Rh6Cu3SnSi2 [Immm] was studied in r2SCAN, where its average distance from Sn to its 8 nearest neighbors equals 2.664 Å. Within r2SCAN, Co<sub>4</sub>GaAl<sub>2</sub>Sn [Pmmm] is found to have an average distance from Sn to its 8 nearest neighbors of 2.567 Å.